{"compound": "FeCl3 (ferric chloride)", "space_group": "Pnnm, orthorhombic", "method": "r2SCAN+U+rVV10", "formation energy per atom [eV/atom]": -1.01, "experiment": "FeCl3 (BiI3 type, R-3): formation enthalpy -1.035 eV/atom (298 K)"}
{"compound": "MgH(BH4)", "space_group": "I-4, tetragonal", "method": "DFT-r2SCAN", "cell volume per atom [A^3/atom]": 11.1}